Calculated properties

At the r²SCAN level, the (111) face of Co8N (Fm-3m) (4.1 Å thick film) shows an electronic DOS in a window of about ±0.2 eV centered on the Fermi energy of 0.826 states/eV per atom and a maximum site-projected spin moment of 2.110 μB. According to HSEsol+SOC, Ta5Ru (P4/mmm) has a calculated energy band gap of 0.0 eV. At the MACE-MPA-0 (machine-learned potential) level, ordered MnAl2.5Ga0.5 (Pnnm) shows a B0 of 94 GPa. At the LDA level, calcium-site scandium (9-fold site) in Ca3Mg2Cu2As4 (P-3m1) (1 out of 9) (remark: doubtful: it includes the strain energy of another functional's geometry) shows a substitutional energy of 1.0 eV. According to HSE06, the (010) face of Ag4CuIn (Amm2) (8.8 Å thick film) (remark: doubtful: it includes the strain energy of another functional's geometry) has a surface energy per unit area of 0.8 J m-2. According to vdW-DF-cx, the (110) surface of ScAu2Al (Fm-3m) (11.5 Å film) has a WF of 3.8 eV. According to PBEsol, ordered Mg0.5Cd0.5Zn2Rh4Ge (I4/mmm) has a longitudinal wave velocity of the polycrystalline aggregate of 5.418 km/s, a transverse acoustic velocity vT in polycrystalline form of 2.872 km/s and a Debye temperature (elastic) of 399.3 K. According to HSE06, a neutral vacant cadmium site (site 4 of 6) in Cd6S4SeTe (P3m1) (relative to the pure elements, supercell of 36 atoms) (remark: doubtful: it includes the strain energy of another functional's geometry) has an energy of formation of 4.1 eV.